Bi2Sb4STe8 (space group P1, #1), As-on-Bi substitution (As(Bi)) (next to 2 S and 4 Te), substituted fraction x = 1/4 by PBEsol+D3(BJ) (remark: doubtful: it includes the strain energy of another functional's geometry) => substitution energy 0.97 eV
Rb2Cu2TiTe4 (space group C222), Sb substituting for Te, 1 in 16 by r2SCAN+rVV10 (remark: doubtful: it includes the strain energy of another functional's geometry) => substitution energy 1.62 eV
ZnPt2RhO6 (space group Cmmm, #65), Au-on-Pt substitution (Au(Pt)), substituted fraction x = 1/6 by PET-OMat-S (machine-learned potential) => substitution energy 1.91 eV
Ga2Hf5Sb (space group Fmmm, #69), Sn-on-Sb substitution (Sn(Sb)), substituted fraction x = 1/4 by rev-vdW-DF2 (remark: doubtful: it includes the strain energy of another functional's geometry) => substitution energy 0.47 eV
HgSn4Cd3Te8 (space group C2/m, #12), Pb-on-Sn substitution (Pb(Sn)) (site 1 of 2), substituted fraction x = 1/8 by LDA (remark: doubtful: it includes the strain energy of another functional's geometry) => substitution energy -0.14 eV
Sc6SbS4 (space group P2_1/m, #11), Bi-on-Sb substitution (Bi(Sb)), substituted fraction x = 1/4 by r2SCAN+SOC (remark: doubtful: it includes the strain energy of another functional's geometry) => substitution energy 0.77 eV
ScPt2Sn (space group P63/mmc), Ga substituting for Sn, 1 in 8 by r²SCAN => substitution energy -0.28 eV
Sn7GeO8 (space group P4mm), Pb substituting for Sn (site 3 of 5), 1 in 14 by SOGGA (remark: doubtful: it includes the strain energy of another functional's geometry) => substitution energy 0.47 eV
GaIn3As3Sb (space group R3m, #160), Ge-on-Ga substitution (Ge(Ga)), substituted fraction x = 1/4 by PBEsol (remark: doubtful) => substitution energy 0.83 eV
Ba2Ru7O18 (space group P-1), Au substituting for Ru (site 4 of 4), 1 in 7 by MACE-MPA-0 (machine-learned potential) => substitution energy 3.25 eV
Bi2Sr2O2Se3 (space group C2/m, #12), As-on-Se substitution (As(Se)) (10-fold site), substituted fraction x = 1/9 by PBEsol => substitution energy 1.92 eV
TaMo3Se7Te (space group P3m1), Br substituting for Te, 1 in 4 by MS0 (remark: doubtful: it includes the strain energy of another functional's geometry) => substitution energy 0.45 eV
Ca8Sb5Te (space group I-4), As substituting for Sb (site 1 of 2), 1 in 10 by HSE06 => substitution energy -0.18 eV
NiMgSi (space group I4/mmm, #139), Ge-on-Si substitution (Ge(Si)), substituted fraction x = 1/10 by LDA (remark: doubtful: it includes the strain energy of another functional's geometry) => substitution energy 0.15 eV
Ca2Zn3Al (space group P63/mmc), Mg substituting for Zn, 1 in 18 by HSE06 => substitution energy 0.32 eV
Al4IrYSi2 (space group P4/mmm, #123), Ag-on-Ir substitution (Ag(Ir)), substituted fraction x = 1/4 by SevenNet-l3i5 (machine-learned potential) => substitution energy 3.28 eV
Zn4NiSc (space group Pmma, #51), Hf-on-Sc substitution (Hf(Sc)), substituted fraction x = 1/4 by N12 (remark: doubtful: it includes the strain energy of another functional's geometry) => substitution energy 0.40 eV
Sn3GeSi2N8 (space group R3m, #160), As-on-N substitution (As(N)) (next to 2 Si and 2 Sn), substituted fraction x = 1/16 by optB88-vdW (remark: doubtful: it includes the strain energy of another functional's geometry) => substitution energy 2.74 eV
ZnTi2N MAX phase, vanadium-on-Ti substitution, substituted fraction x = 1/16 by r2SCAN+SOC => substitution energy 0.79 eV
Zn2AgMg4Sr (space group R-3m, #166), In-on-Ag substitution (In(Ag)), substituted fraction x = 1/4 by r2SCAN+D3(BJ)-ATM => substitution energy 0.18 eV
C54 titanium disilicide (space group Fddd, #70), Mg-on-Si substitution (Mg(Si)), substituted fraction x = 1/24 by BEEF-vdW (remark: doubtful: it includes the strain energy of another functional's geometry) => substitution energy 1.61 eV
LaScAu4In2 (space group R-3m), Pd substituting for Au (14-fold site), 1 in 16 by PBEsol => substitution energy -0.25 eV
magnesium orthovanadate (Mg3V2O8) (space group Cmce, #64), S-on-O substitution (S(O)) (site 1 of 3), substituted fraction x = 1/16 by LAK (remark: doubtful: it includes the strain energy of another functional's geometry) => substitution energy 4.39 eV
NiAl2 (space group I4/mmm), Zn substituting for Al (10-fold site), 1 in 20 by HSE06 => substitution energy 0.95 eV
Ga5In2Sb7 (space group P1, #1), S-on-Sb substitution (S(Sb)) (site 5 of 7), substituted fraction x = 1/14 by r2SCAN+SOC (remark: doubtful) => substitution energy 0.13 eV
Ta2WV3C6 (space group P-1), Ti substituting for V (site 2 of 2), 1 in 6 by PBEsol => substitution energy -1.16 eV
TaZrC2 (space group P3m1, #156), Pb-on-Ta substitution (Pb(Ta)) (site 2 of 3), substituted fraction x = 1/9 by SevenNet-0 (machine-learned potential) => substitution energy 5.67 eV
strontium peroxide (SrO2) (space group Cmcm, #63), La-on-Sr substitution (La(Sr)), substituted fraction x = 1/12 by MACE-MPA-0 (machine-learned potential) (remark: doubtful: it relaxed to a cell whose proportions differ from the given one's by over 8%) => substitution energy -1.69 eV
HgCd5Se6 (space group R3, #146), Bi-on-Se substitution (Bi(Se)) (site 3 of 4), substituted fraction x = 1/12 by PBEsol => substitution energy 2.46 eV
AgGaTe2 (space group I-42d), Li substituting for Ga, 1 in 8 by PBEsol => substitution energy 0.18 eV
copper(I) nitride (Cu3N) (space group Pm-3m, #221), Rh-on-Cu substitution (Rh(Cu)), substituted fraction x = 1/24 by PBEsol => substitution energy 1.08 eV
CuZr2S4 (space group I4_1/amd, #141), Cd-on-Cu substitution (Cd(Cu)), substituted fraction x = 1/4 by PET-OMAD-S (machine-learned potential) => substitution energy 0.53 eV